{"compound": "SiO2(101) (α-cristobalite, 4.9 single silanols/nm²)", "system": "band of the Hf-O stretch of OH bonded to Hf (the higher in wavenumber of 2 such; one mode per cell) at the reacting site after the step Hf-O-H* + SiCl4 → Hf-O-SiCl3* + HCl (earlier: HfCl4 binds at O-H and loses Cl as HCl, then H2O replaces the grafted group's Cl with OH, releasing HCl (three times)), 1.6 nm² supercell", "method": "GGA-PBEsol", "remark": "not checked against measurements; a dipole slope is far from the other methods'; the product may have lower forms; rough, from few k-points", "total in-plane IR intensity per cell (both components added) [km/mol]": 82}